Ta2NbCN2 (space group Amm2, No. 38) was studied in PW91 (remark: doubtful: it includes the strain energy of another functional's geometry), where its E_mix (ref. Ta3CN2 and Nb3CN2, both Amm2) equals -13.38 meV per atom.

Within r2SCAN meta-GGA, TaNb2CN2 (space group Pm) (remark: doubtful: it includes the strain energy of another functional's geometry) is found to have an E_mix (ref. Ta3CN2 and Nb3CN2, both Amm2) of -11.55 meV per atom.